Simulation summary

| crystal | space group | method | bulk modulus [GPa] |
|---|---|---|---|
| AuInO2 | R-3m | DFT-r2SCAN | 140 |